{"compound": "(100) face of bare copper", "system": "ordered monolayer of the thiol C12H26S (R-SH → RS* + ½ H2, R = dodecyl), 5.26 × 10¹⁴ molecules/cm², 2 per cell", "method": "optB88-vdW on rev-vdW-DF2 geometries", "remark": "not checked against measurements; without the metal adatoms that real thiolates bind", "SAM formation energy per molecule vs the unfunctionalized surface and gas-phase precursor (negative if exothermic) [eV]": -2.70}
{"compound": "Ge dangling bond (backed by three Ge) with added H near the interface of GeO2 on Ge(001) (model 2)", "system": "Ge side of interface 2, d = 0.0 Å", "method": "hybrid DFT (HSE06)", "remark": "one site in one model; shallow levels aren't counted; a lower structure may be missing", "charge state of lowest formation energy over the whole Ge band gap [e]": 0.00}
{"compound": "cesium–gold neutral-atom pair in isolation", "system": "lowest electronic state found, unrestricted calculation", "method": "scalar-relativistic MP2", "remark": "unlike r2SCAN's", "number of excess majority-spin electrons at a distance of 0.5 Å": 0.00}
{"compound": "monoclinic HfO2", "space_group": "P21/c", "system": "Ni_{i} center, charge +3, spin 1/2, about C1 symmetry, nucleus: O with 1 Ni at 1.83 Å and 3 Hf at 2.18 to 2.22 Å, 1.83 Å from the atom with the most spin, the lower in isotropic coupling's size of 2 such", "method": "hybrid DFT (HSE06)", "isotropic ¹⁷O hyperfine constant A_iso [MHz]": -4.15, "A_dip(¹⁷O) (A∥ = A_iso + 2A_dip) [MHz]": 4.56, "¹⁷O quadrupole coupling constant [MHz]": -6.22, "EFG asymmetry (Vxx − Vyy)/Vzz": 0.30, "∫(ρ↑ − ρ↓) dV over the atom's Voronoi cell [electrons]": -0.022, "spin-up minus spin-down p occupation in the atom's PAW sphere [electrons]": -0.020}
{"compound": "InGaZnO4 (amorphous, quench rate = 3 K/ps)", "system": "H atom (neighbours Zn at 1.68 Å (which has 4 O), Ga at 2.11 Å (5 O); nearest O at 2.34 and 2.36 Å) with the most spin in its sphere at interstitial H (charge 0; as H on metal; nearest metals Zn at 1.7 Å, Ga at 2.1 Å, Ga at 2.6 Å, In at 2.9 Å and In at 3.3 Å)", "method": "LAK on r²SCAN geometries", "remark": "a learned potential made the glass; the structure isn't a minimum in HSE06; this form is never the stable one in HSE06", "A_iso(¹H) [MHz]": 788, "principal ¹H hyperfine coupling constant of least magnitude [MHz]": 785, "second-strongest principal hyperfine coupling to the hydrogen-1 nucleus [MHz]": 787, "¹H A-tensor principal value (largest by absolute value) [MHz]": 792}
{"compound": "perovskite CaTiO3 with 7 Sn for Ti in 8 formula units", "system": "one quasi-random cell, stress-free, space group P-1, pseudocubic axes a ≤ b ≤ c", "method": "DFT (LDA)", "remark": "not checked against measurements", "cell parameter a [Å]": 3.885, "unit-cell edge length b [Å]": 3.899, "c [Å]": 3.901, "V per formula unit [Å³]": 59.05, "avg. ∠M–X–M (X = anion linking MX₆ octahedra) [deg]": 145.7, "greatest deviation of any interaxial angle from 90° [deg]": 2.0}
{"compound": "clean (111) surface of iridium", "system": "C atom (bonded to 3 F and C; C-F 1.34 to 1.35 Å, C-C 1.52 Å) of intact adsorbed hexafluoroacetylacetone (enol), surface coverage 0.98 nm⁻²", "method": "PBEsol ΔSCF on r²SCAN+rVV10 geometries", "remark": "not checked against measurements", "core-level C 1s binding-energy shift (relative to C bonded to 3 F and C in gaseous Hhfac, 1.34, 1.34, 1.34 and 1.52 Å from its heavy neighbours, after adding the adsorbate-free surface's work function) [eV]": -2.01}
{"compound": "O in place of one Si atom in the top plane of the Si-terminated TaSi2(10-12) surface", "system": "O relaxes off the site", "method": "RPBE on rescaled rev-vdW-DF2 geometries", "remark": "the same calculation in rev-vdW-DF2 missed its lab check on pure metals", "E_sub (O from H2O(g) − H2(g), Si to Si(s)) [eV]": -0.16, "impurity segregation energy, E(this site) − E(same site type 4.2 Å deep) [eV]": -3.20}
{"compound": "gaseous SiFBr2", "system": "name: dibromofluorosilyl radical", "method": "ωB97M-V//ωB97X-D3(BJ)", "Br 4p AO contribution to the ionized MO (vertical ionization) [%]": 34, "Si 3p AO contribution to the ionized MO (vertical ionization) [%]": 29, "Si 3s AO contribution to the ionized MO (vertical ionization) [%]": 26, "F 2p AO contribution to the ionized MO (vertical ionization) [%]": 5, "weight of the vertical-ionisation hole orbital outside the span of the occupied free-atom shells [%]": 5, "root-mean-square radius of the orbital emptied on vertical ionisation [Å]": 1.9}
{"compound": "Ge-I", "system": "V_{Ge} center, at the measured lattice, charge -1, spin 1/2, about Cs symmetry, nucleus: Ge with 4 Ge at 2.46 to 2.53 Å, 5.75 Å from the atom with the most spin", "method": "hybrid DFT (HSE06)", "remark": "probably depends on the cell's size; sensitive to the k-mesh; the isotropic part lacks core polarization", "⁷³Ge A-tensor principal component with the smallest absolute value [MHz]": -15.0, "⁷³Ge hyperfine principal value A2 (ordered by magnitude) [MHz]": -15.1, "largest-magnitude principal value of the ⁷³Ge hyperfine tensor [MHz]": -21.0}
{"compound": "a-SiO2 (normal density, bond-switching model)", "system": "one H2O molecule, closest guest–host pair H···O at 1.85 Å, in one cell's bottleneck, bounded by a ring of 8 Si plus 8 O and centred 2.4 Å from the nearest atom of the glass without the guest", "method": "r²SCAN+rVV10", "remark": "the glass is a bond-switching model", "jump distance [Å]": 4.0, "maximum net displacement of a glass atom in the jump over the barrier [Å]": 0.3, "single-hop migration barrier from the shallower site (coarser settings) [eV]": 0.23, "Em of that single hop from its lower-energy site (coarser settings) [eV]": 0.33}
{"compound": "clean (0001) surface of ruthenium", "system": "band of the bend of OH bonded to three Ru (2 modes per cell) at the reacting site after the step H2O → OH* + H* (H2O dissociates at a bond to H), 1.0 nm² per periodic cell", "method": "r²SCAN+rVV10", "remark": "such values missed their lab check in r2SCAN+rVV10; the product may have lower forms", "intensity-weighted band center in the harmonic approximation [1/cm]": 467, "harmonic wavenumber ν̃ of the deuterated analogue (D instead of H) [1/cm]": 378}
{"compound": "gas-phase dissociative electron attachment e⁻ + Te(iPr)Cl → Te(iPr)⁻ + Cl", "method": "r²SCAN-D4//ωB97X-D3(BJ)", "remark": "not checked against measurements", "0 K thermochemical limit for the reaction [eV]": 0.98}
{"compound": "pyrrole adsorbed on Si(100)-(2×1), with one OH and one H on each dimer, and every OH on the same side of the row", "system": "molecular adsorption, coverage 0.85 nm⁻²", "method": "r²SCAN+rVV10", "closest H···O hydrogen-bonding contact, adsorbate N-H as donor [Å]": 1.86, "largest-magnitude change in N-H bond length on adsorption (signed) [Å]": 0.013}
{"compound": "gas-phase dissociative ionization e⁻ + Zr(vinyl)(OMe)3 → Zr(OMe)3 + C2H3⁺ + 2 e⁻", "method": "ωB97M-V//ωB97X-D3(BJ)", "remark": "not checked against measurements", "0 K thermochemical limit for the reaction [eV]": 11.89}
{"compound": "palladium–bismuth neutral-atom pair in isolation", "system": "head-on impact, CM-frame energies, lowest electronic state obtained", "method": "scalar-relativistic Hartree-Fock", "remark": "not checked against measurements", "classical turning point at 300 eV [Å]": 1.023, "classical turning point at 1000 eV [Å]": 0.765, "classical turning point at 3000 eV [Å]": 0.561}